Calculated properties

optPBE-vdW predicts that the BaCu₂Al(101̄0) surface [P6₃/mmc] (7.4 Å film) has a workfunction of 3.24 eV. DFT (PBEsol) predicts that a film with its surfaces parallel to the (001) planes of MgScPt (about 8 Å thick (on the ordered crystal's own axes)) has a lattice parameter a of 4.092 Å, a cell length b of 6.602 Å, a mean nearest-neighbour distance of 2.632 Å and a thickness between the outermost atoms of 6.657 Å. r2SCAN+rVV10 gives a Pt-on-Ir substitution (PtIr) in MgIrP [P2₁/c] (12.5% Pt) a DOS within ~0.4 eV of EF of 0.209 states/eV per atom. r2SCAN+D3(BJ)-ATM gives the ZnAl₃(110) surface [P4/mmm] (4.0 Å film) a surface energy of 1.24 J/m². MS1 predicts that the (010) surface of Bi4S5Se [C2/m] (6.1 Å film) (remark: doubtful: it includes the strain energy of another functional's geometry) has a surface energy of 0.29 J/m². HSE06+D3(BJ) gives AsSBr [P2₁/m] a computed width of the largest electronic gap close to EF of 1.866 eV and a computed gap between the highest occupied and lowest unoccupied levels of 1.866 eV. Experiment gives AsSBr (phase not stated) an optical gap of 2.67 eV (absorption edge). r2SCAN meta-GGA gives the SrMgLaIn(110) surface [P4mm] (8.4 Å film) a mean nearest-neighbour distance of 3.350 Å, an extent of the slab's atomic coordinates along the surface normal of 6.030 Å and a minimum atomic pair distance r_min of 3.257 Å. HSE06 hybrid DFT gives a neutral missing Sr atom (Va_{Sr}) in SrAlVO₅ [C2/c] (32-atom cell) a computed width of the largest electronic gap close to EF of 1.958 eV, a computed gap between the highest occupied and lowest unoccupied levels of 0.000 eV, a net spin magnetic moment per cell of 2 μ_B and a largest single-site spin moment (m_max) of 0.775 μ_B. r2SCAN+rVV10 gives a two-dimensional (2D) nanosheet of Ag₂TcI₆ [R3̄] (1 layer) a workfunction of 5.58 eV. DFT-LDA gives neutral Ti on the Pt site (TiPt) (site 1 of 2) in ordered Hf₀.₅Ti₀.₅PtSe₄ [C2] (36-atom cell, from the pure elements) (remark: doubtful: it includes the strain energy of another functional's geometry) a formation enthalpy of -2.23 eV. DFT (PBEsol) gives MgGa₂GeN₄ [I4̄2m] a me* of 0.19 m_e. HSE12 predicts that MoSn₂ [I4/mcm] has a DOS within ~0.4 eV of EF of 0.228 states/eV per atom. rev-vdW-DF2 predicts that TiSn₂S₂Te₂Se₂ [C2/m] has an average volume per atom of 26.0 Å³ per atom. PET-MAD-S 1.6 (machine-learned potential) gives Cd₄Zn₃S₇ [Imm2] an E_f of -0.90 eV per atom. HISS gives the BaIrGa₂(112̄0) surface [R3̄m] (12.8 Å film) a DOS within ~0.2 eV of EF of 0.420 states/eV per atom. PET-OMat-S (machine-learned potential) predicts that a neutral missing Sc atom (VSc) (next to 3 Se and 3 Te) in ScSbSe₂Te [P1] (30-atom cell, from the pure elements) (remark: doubtful: it includes the strain energy of another functional's geometry) has a formation enthalpy of 3.90 eV.